Computed values

Ba2RuSnO6 (P4/mmm) by LDA (remark: doubtful) -> net spin moment 0.00 μB/atom
Zn7Se5Te2 (R3m) by r²SCAN -> lowest ω_opt(Γ) (< 0 if imaginary) 26.68 cm-1, Tr(κ_L)/3 at 300 K 10.87 W/(m K), κ_ph(300 K) perpendicular to the c axis 11.57 W/(m K), direction-averaged lattice contribution to the thermal conductivity at 300 K with every element isotopically pure 11.36 W/(m K)
Pb2SSe (C2/m), -2% biaxial strain in the (001) plane by r²SCAN -> volume per atom 27.3 Å3/atom
Li2SiS3 (Cc) by LDA (remark: doubtful: it includes the strain energy of another functional's geometry) -> formation energy -1.16 eV atom⁻¹